Calculated properties

hydroxylated α-cristobalite SiO2(101) (single silanols, 4.9 OH/nm²), band of the torsion of NH2 bonded to Hf (mixed with the bend of OH bonded to Hf and Si; one mode per cell) at the reacting site after the step O-HfBr3* + NH3 → O-HfBr2(NH2)* + HBr (earlier: HfBr4 binds at O-H and loses Br as HBr), in-plane cell area of 1.6 nm²
functional: PBEsol
remark: such values missed their lab check in r2SCAN+rVV10; another conformer than in r2SCAN+rVV10; the product may have lower forms; less sure, as it couples to atoms that were held
harmonic wavenumber: 414 cm-1